Formula, Space group, System, Functional, Remark, Result
ZrIr₂ (001) surface, "I4₁/amd, #141", t_film = 18.5 Å, HISS, -, density of states within about 0.2 eV of the Fermi energy 0.513 states/eV per atom
CoNiSi₂ (010) surface, "Pmc2₁, #26", t_film = 5.8 Å, r²SCAN+rVV10, -, density of states within about 0.2 eV of the Fermi energy 0.699 states/eV per atom
Zr8Cu, I4/mmm, "(001) surface, 6.3 Å film", r²SCAN+D3(BJ), -, density of states within about 0.2 eV of the Fermi energy 1.289 states/eV per atom
L12 PtCu₃ (111) surface, -, t_film = 6.4 Å, DFT-r2SCAN, doubtful, density of states within about 0.2 eV of the Fermi energy 0.329 states/eV per atom
BaZnIn₄ (110) surface, "Cmcm, #63", t_film = 9.0 Å, DFT-r2SCAN, doubtful, density of states within about 0.2 eV of the Fermi energy 0.368 states/eV per atom
CaCo₂Si₂N, "I4/mmm, #139", -, r²SCAN+rVV10, -, density of states within about 0.2 eV of the Fermi energy 0.581 states/eV per atom
HfAu₂Al, "P6₃/mmc, #194", -, BEEF-vdW, -, density of states within about 0.2 eV of the Fermi energy 0.455 states/eV per atom
PdBiAs (001) surface, "P2₁3, #198", t_film = 9.5 Å, DFT-HSE06, -, density of states within about 0.2 eV of the Fermi energy 0.320 states/eV per atom
TaRu₃Ge₂, -, "slab model of the (101) surface, roughly 11 angstroms thick, using the ordered phase's crystallographic axes, outermost ruthenium atoms replaced by platinum", DFT-HSE06, -, density of states within about 0.2 eV of the Fermi energy 0.282 states/eV per atom
Zr₂TiSi₂ (100) surface, "P4/mbm, #127", t_film = 13.6 Å, DFT-HSE06, -, density of states within about 0.2 eV of the Fermi energy 0.653 states/eV per atom
ZrPdAg (110) surface, "I4mm, #107", t_film = 4.9 Å, DFT-HSE06, -, density of states within about 0.2 eV of the Fermi energy 0.608 states/eV per atom
Mg₂NiAg (110) surface, "P4/mmm, #123", t_film = 10.8 Å, DFT (LDA), -, density of states within about 0.2 eV of the Fermi energy 0.462 states/eV per atom
CaIn₂, "P6₃/mmc, #194", -, DFT-r2SCAN, -, density of states within about 0.2 eV of the Fermi energy 0.124 states/eV per atom
Ru₅Pt₂ (010) surface, "Immm, #71", t_film = 9.5 Å, r²SCAN+SOC, -, density of states within about 0.2 eV of the Fermi energy 1.224 states/eV per atom
Sc₃Ru₂Co, "P4/mmm, #123", -, r²SCAN+rVV10, -, density of states within about 0.2 eV of the Fermi energy 0.567 states/eV per atom
LaFe₂Si (112̄0) surface, "R3̄m, #166", t_film = 8.1 Å, DFT-PBEsol, -, density of states within about 0.2 eV of the Fermi energy 0.941 states/eV per atom; near-E_F spin polarization -16.93 %; highest spin moment of any atom 1.505 Bohr magnetons